Computed values

tetragonal Tl<sub>2</sub>HgSiSe<sub>4</sub> (#121), (100) in-plane biaxial strain of +1.5% by r²SCAN → lowest zone-center optical phonon frequency (negative if imaginary) 19.01 cm^-1
orthorhombic Sc<sub>7</sub>AlN<sub>8</sub> (#65) by r²SCAN (remark: doubtful) → average electron effective mass 0.26 m0
ZrWS3Te (P3m1) by rVV10 → elastic stiffness coefficient c<sub>33</sub> 50.16 GPa, elastic stiffness coefficient c<sub>44</sub> 8.26 GPa, Poisson's ratio (Hill) 0.296
hexagonal LuTaAs<sub>2</sub> (#194) by GGA-PBEsol → lowest zone-center optical phonon frequency (negative if imaginary) 64.76 cm^-1
monoclinic Rb<sub>2</sub>CaPbO<sub>4</sub> (#10) by optB88-vdW → average electron effective mass 0.32 m0
alpha-PbO<sub>2</sub> (#60) by HSE12+SOC → calculated lowest direct bandgap 0.837 eV
orthorhombic MoW<sub>2</sub>N<sub>6</sub> (#21), under an applied pressure of 0.5 GPa by r²SCAN+D3(BJ) → atomic volume 20 Å^3/atom
CaGe2O5 (P-1) by TASK → calculated band-gap energy 4.4 eV
tetragonal BeCdO<sub>2</sub> (#122), uniaxially strained by +2% along [100] by MACE-MPA-0 (machine-learned potential) → E<sub>strained</sub> − E<sub>unstrained</sub> 1.728 meV/atom, uniaxial stress (tension positive) 2.626 GPa
tetragonal InGeS (#129) by MACE-MPA-0 (machine-learned potential) → atomic volume 21 Å^3/atom
tetragonal AsTe (#139) by PET-OMat-S (machine-learned potential) (remark: without LO-TO splitting) → maximum zone-center phonon frequency (no LO-TO splitting) 202 cm^-1
BiLi$_{2}$RbCl$_{6}$ (#148) by PET-OMat-S (machine-learned potential) → VRH shear modulus G 6.23 GPa, E<sub>VRH</sub> 16.21 GPa, elastic stiffness coefficient c<sub>11</sub> 27.91 GPa, elastic stiffness coefficient c<sub>12</sub> 10.30 GPa, elastic stiffness coefficient c<sub>13</sub> 7.15 GPa, elastic stiffness coefficient c<sub>33</sub> 19.69 GPa
Pd2AgSn (P4/mmm), on the lattice of Au2AgSn by HSE (remark: doubtful) → average electron speed at the Fermi level 7.880 10⁵ m/s
tetragonal AgCuIn<sub>2</sub>Se<sub>4</sub> (#82) by r²SCAN → atomic volume 26 Å^3/atom
rhombohedral SrCaPt<sub>3</sub>Zn (#160), uniaxially strained by +1.5% along [1-100] by MACE-MPA-0 (machine-learned potential) (remark: without LO-TO splitting) → maximum zone-center phonon frequency (no LO-TO splitting) 200 cm^-1
NaAg4I5 (I4/mmm) by GGA-PBEsol (remark: without LO-TO splitting) → maximum zone-center phonon frequency (no LO-TO splitting) 177 cm^-1